DFT results

At the r2SCAN meta-GGA level, an O atom (bonded to 2 In and 1 Ga; 3.13 Å from the defect) at interstitial H (charge -1; as H on metal; nearest metals Zn at 1.6 Å, Ga at 1.9 Å, Zn at 2.7 Å, Zn at 3.0 Å and Zn at 3.6 Å) in InGaZnO4 with an amorphous structure (remark: such values missed their lab check; a learned potential made the glass; usually not the lowest form at this charge; the sign means little, as η is near 1) shows a ¹⁷O NMR quadrupolar coupling parameter C_Q of 3.97 MHz and a quadrupolar asymmetry parameter ηQ of 0.98.